Computed values

| Compound | System | Method | d_avg(Pb–host) for the Pb adatom's bonds [Å] | Mean Pb-host bond distance (Pb in the surface layer) [Å] |
|---|---|---|---|---|
| clean Si(001)-2×1 at an in-plane strain of +1.5% | reaction Pb (adatom) + Si (top layer) → Pb (top layer) + Si (adatom) (incorporation of an adatom), 2.44 nm² cell | r²SCAN+rVV10 | 2.94 | 2.77 |